crystal	space group	functional	result
Zr4ZnSi	P4/mcc, No. 124	r2SCAN meta-GGA	mean atoms-in-molecules (AIM) basin volume for Zr 19.0 Å³; mean atoms-in-molecules (AIM) basin volume for Zn 20.7 Å³; mean atoms-in-molecules (AIM) basin volume for Si 21.8 Å³
CeAuIn	P-62m, No. 189	r2SCAN meta-GGA	mean atoms-in-molecules (AIM) basin volume for Ce 22.2 Å³; mean atoms-in-molecules (AIM) basin volume for Au 28.4 Å³; mean atoms-in-molecules (AIM) basin volume for In 23.7 Å³
K2Ni2Mo3O12	P2_1/c, No. 14	r2SCAN+U	mean atoms-in-molecules (AIM) basin volume for K 20.3 Å³; mean atoms-in-molecules (AIM) basin volume for Ni 8.8 Å³; mean atoms-in-molecules (AIM) basin volume for Mo 10.6 Å³; mean atoms-in-molecules (AIM) basin volume for O 16.1 Å³
Ca3Cu2Zn	P4/mmm	r2SCAN meta-GGA	mean atoms-in-molecules (AIM) basin volume for Ca 15.0 Å³; mean atoms-in-molecules (AIM) basin volume for Cu 30.0 Å³; mean atoms-in-molecules (AIM) basin volume for Zn 31.8 Å³
Ba3Ca2Au4	C2/m, No. 12	r2SCAN meta-GGA	mean atoms-in-molecules (AIM) basin volume for Ba 31.1 Å³; mean atoms-in-molecules (AIM) basin volume for Ca 17.4 Å³; mean atoms-in-molecules (AIM) basin volume for Au 41.9 Å³
SrPd5P3	Cmcm, No. 63	r2SCAN meta-GGA	mean atoms-in-molecules (AIM) basin volume for Sr 18.7 Å³; mean atoms-in-molecules (AIM) basin volume for Pd 16.9 Å³; mean atoms-in-molecules (AIM) basin volume for P 16.5 Å³
RbNiPaSe3	Cmcm, No. 63	r2SCAN+rVV10	mean atoms-in-molecules (AIM) basin volume for Rb 26.8 Å³; mean atoms-in-molecules (AIM) basin volume for Ni 14.4 Å³; mean atoms-in-molecules (AIM) basin volume for Pa 19.7 Å³; mean atoms-in-molecules (AIM) basin volume for Se 31.9 Å³
GdCo9Si2	I4_1/amd, No. 141	r2SCAN meta-GGA	mean atoms-in-molecules (AIM) basin volume for Gd 15.9 Å³; mean atoms-in-molecules (AIM) basin volume for Co 12.0 Å³; mean atoms-in-molecules (AIM) basin volume for Si 11.5 Å³
ordered Ta0.5Nb0.5Si2	C2/m, No. 12	r2SCAN meta-GGA	mean atoms-in-molecules (AIM) basin volume for Ta 14.0 Å³; mean atoms-in-molecules (AIM) basin volume for Nb 13.6 Å³; mean atoms-in-molecules (AIM) basin volume for Si 15.0 Å³
YPd2Ge2	P4/nmm, No. 129	r2SCAN meta-GGA	mean atoms-in-molecules (AIM) basin volume for Y 16.1 Å³; mean atoms-in-molecules (AIM) basin volume for Pd 20.2 Å³; mean atoms-in-molecules (AIM) basin volume for Ge 17.5 Å³
LaIn(PO4)2	P-3	r2SCAN meta-GGA	mean atoms-in-molecules (AIM) basin volume for La 18.4 Å³; mean atoms-in-molecules (AIM) basin volume for In 11.6 Å³; mean atoms-in-molecules (AIM) basin volume for P 2.7 Å³; mean atoms-in-molecules (AIM) basin volume for O 15.1 Å³
CoPuO4	Cmmm, No. 65	r2SCAN+U	mean atoms-in-molecules (AIM) basin volume for Co 9.3 Å³; mean atoms-in-molecules (AIM) basin volume for Pu 14.0 Å³; mean atoms-in-molecules (AIM) basin volume for O 12.4 Å³